| Crystal | Symmetry | System | Theory | Remark | Result |
|---|---|---|---|---|---|
| Pd<sub>2</sub>NiGe<sub>4</sub>(11-20) | R-3m, rhombohedral | 5.8 Å thick film | r2SCAN | - | mean distance to the nearest neighbour 2.408 Å; distance between the film's outermost nuclei 4.265 Å; shortest distance between two atoms 2.314 Å |
| Ag2Al | C2/c | (110) surface, 8.2 Å film | r2SCAN | doubtful: a label or description may not fit the structure that was computed | mean distance to the nearest neighbour 2.641 Å; distance between the film's outermost nuclei 6.456 Å; shortest distance between two atoms 2.580 Å |
| TaCo<sub>4</sub>Al<sub>3</sub>(100) | I4/mmm, tetragonal | 10.2 Å thick film | r2SCAN | - | mean distance to the nearest neighbour 2.472 Å; distance between the film's outermost nuclei 8.246 Å; shortest distance between two atoms 2.421 Å |
| Ti<sub>2</sub>Ta(10-11) | P6/mmm, hexagonal | 11.3 Å thick film | r2SCAN | - | mean distance to the nearest neighbour 2.706 Å |
| Na<sub>2</sub>Fe<sub>2</sub>OSe<sub>2</sub>(100) | I4/mmm, tetragonal | 8.0 Å thick film | PBEsol | - | mean distance to the nearest neighbour 2.305 Å; distance between the film's outermost nuclei 6.265 Å; shortest distance between two atoms 1.976 Å |
| YZnNiGe<sub>2</sub>(100) | I-4m2, tetragonal | 6.0 Å thick film | r2SCAN | - | mean distance to the nearest neighbour 2.500 Å; distance between the film's outermost nuclei 4.961 Å; shortest distance between two atoms 2.285 Å |
| Cr<sub>2</sub>As(001) | P4/nmm, tetragonal | 18.7 Å thick film | PBEsol | doubtful | mean distance to the nearest neighbour 2.440 Å; distance between the film's outermost nuclei 16.31 Å; shortest distance between two atoms 2.384 Å |
| Hf<sub>2</sub>IrAl<sub>3</sub>(10-10) | P6<sub>3</sub>/mmc, hexagonal | 4.5 Å thick film | r2SCAN | - | mean distance to the nearest neighbour 2.707 Å; distance between the film's outermost nuclei 3.199 Å; shortest distance between two atoms 2.556 Å |
| IrZn<sub>8</sub> | - | (100)-oriented film, approximately 8 Å thick, {110} in cubic notation, with mercury replacing the outermost zinc | PBEsol | - | mean distance to the nearest neighbour 2.641 Å; height between the outermost atoms 8.178 Å; distance from a replaced site to the nearest atom of the rest of the film 2.841 Å |
| Pt<sub>2</sub>Cu<sub>13</sub>(100) | P-1, triclinic | 10.6 Å thick film | r2SCAN | - | mean distance to the nearest neighbour 2.481 Å; distance between the film's outermost nuclei 10.01 Å; shortest distance between two atoms 2.429 Å |
| BeP<sub>2</sub>(001) | P2<sub>1</sub>/c, monoclinic | 3.4 Å thick film | HSE06 | - | mean distance to the nearest neighbour 2.053 Å; distance between the film's outermost nuclei 2.957 Å; shortest distance between two atoms 2.037 Å |
| La<sub>2</sub>Zn<sub>2</sub>In(100) | P4/mbm, tetragonal | 10.8 Å thick film | r2SCAN | - | mean distance to the nearest neighbour 2.859 Å; distance between the film's outermost nuclei 9.347 Å; shortest distance between two atoms 2.569 Å |
| BeCN<sub>2</sub> | - | (100)-oriented film, thickness: approx. 9 Å, indexing: ordered cell, substitution: Ge for outermost C | PBEsol | - | mean distance to the nearest neighbour 1.442 Å; height between the outermost atoms 8.625 Å; distance from a replaced site to the nearest atom of the rest of the film 1.649 Å |
| Sc5GaN6 | C2/m | (010) surface, 4.7 Å film | r2SCAN | - | mean distance to the nearest neighbour 2.160 Å; distance between the film's outermost nuclei 3.002 Å; shortest distance between two atoms 2.146 Å |
| CoSn4 | I41/acd | (001) surface, 5.8 Å film | r2SCAN | - | mean distance to the nearest neighbour 2.650 Å; distance between the film's outermost nuclei 2.748 Å; shortest distance between two atoms 2.650 Å |
| Zr2PtSi2 | Immm | (100) surface, 5.7 Å film | r2SCAN | - | mean distance to the nearest neighbour 2.535 Å; distance between the film's outermost nuclei 3.864 Å; shortest distance between two atoms 2.323 Å |
| KMnTe2 | I-4m2 | (100) surface, 8.5 Å film | PBEsol | - | mean distance to the nearest neighbour 2.817 Å; distance between the film's outermost nuclei 7.469 Å; shortest distance between two atoms 2.495 Å |
| WMnFeAl(110) | F-43m, cubic | 4.1 Å thick film | PBEsol | - | mean distance to the nearest neighbour 2.400 Å; distance between the film's outermost nuclei 2.534 Å; shortest distance between two atoms 2.345 Å |
| Cr2ZnC | R-3m | (11-20) surface, 8.4 Å film | r2SCAN | - | mean distance to the nearest neighbour 2.108 Å; distance between the film's outermost nuclei 7.318 Å; shortest distance between two atoms 1.927 Å |
| chalcopyrite CdSiP<sub>2</sub>(110) | - | 6.0 Å thick film | HSE06 | - | mean distance to the nearest neighbour 2.279 Å; distance between the film's outermost nuclei 4.896 Å; shortest distance between two atoms 2.127 Å |
| TiRu | - | (110)-oriented film, ≈9 Å thick, Ti → Ta substitution at the outermost Ti sites | PBEsol | - | mean distance to the nearest neighbour 2.590 Å; height between the outermost atoms 6.684 Å; distance from a replaced site to the nearest atom of the rest of the film 2.647 Å |
| HgZn<sub>2</sub>SSe<sub>2</sub>(010) | Imm2, orthorhombic | 4.0 Å thick film | HSE06 | - | mean distance to the nearest neighbour 2.372 Å; distance between the film's outermost nuclei 3.278 Å; shortest distance between two atoms 2.322 Å |
| AgAuSn | F-43m | (110) surface, 6.8 Å film | r2SCAN | - | mean distance to the nearest neighbour 2.746 Å; distance between the film's outermost nuclei 4.794 Å; shortest distance between two atoms 2.691 Å |
| La<sub>5</sub>Se<sub>4</sub>S(110) | I4/mmm, tetragonal | 9.0 Å thick film | r2SCAN | - | mean distance to the nearest neighbour 2.932 Å; distance between the film's outermost nuclei 6.435 Å; shortest distance between two atoms 2.761 Å |